Calculated properties

r²SCAN+rVV10 gives Hf0.5Zr0.5O2 in the tetragonal P42/nmc structure with Sr replacing 3.12% of the cations, charge-balanced by vacancies on 1.56% of the O sites (in-plane cell vectors of the polar phase's (001) plane scaled by -2% biaxial strain, own orientation of lowest energy, one special quasi-random Zr16Hf15SrO63 cell) a mean net Bader charge of Sr of 1.59 e, a mean net Bader charge of Hf of 2.73 e, a mean net Bader charge of Zr of 2.69 e and a mean net Bader charge of O of -1.36 e. r²SCAN+rVV10 predicts that Sr:ZrO2 in the antipolar Pbca phase, 3.12 cation% Sr, with compensating V_O on 1.56% of O sites (in-plane cell vectors of the polar phase's (111) plane scaled by -1% biaxial strain, own orientation of lowest energy, one special quasi-random Zr31SrO63 cell) has a mean net Bader charge of Sr of 1.59 e, a mean net Bader charge of Zr of 2.68 e and a mean net Bader charge of O of -1.35 e. r²SCAN+rVV10 predicts that antipolar orthorhombic (Pbca) HfO2 with Sr on 3.12% of the cation sites and compensating vacancies on 1.56% of the O sites (clamped to the polar phase's (001) plane at -3% biaxial strain, in its own lowest orientation, one quasi-random Hf31SrO63 cell) has a mean net Bader charge of Sr of 1.59 e, a mean net Bader charge of Hf of 2.72 e and a mean net Bader charge of O of -1.36 e. r²SCAN+rVV10 gives antipolar orthorhombic (Pbca) ZrO2 with Sr on 6.25% of the cation sites and compensating vacancies on 3.12% of the O sites, with the dopants filling adjacent cation planes in turn, normal to the polar phase's b axis (supercell of Zr30Sr2O62, σij = 0 for all components) a mean net Bader charge of Sr of 1.60 e, a mean net Bader charge of Zr of 2.68 e and a mean net Bader charge of O of -1.35 e.